At the PBEsol level, Cl atom adsorption on the (111) surface of cobalt metal [No. 225] (vicinal (332) face without reconstruction, 11.3 Å terraces separated by close-packed B ledges (triangular microfacets), one Cl per 7.3 Å of ledge, occupying an hcp hollow at the centre of the terrace and bonding to 3 terrace Co) (remark: converged only to about 0.04 eV) shows a work function minus that of the bare surface of -0.11 eV.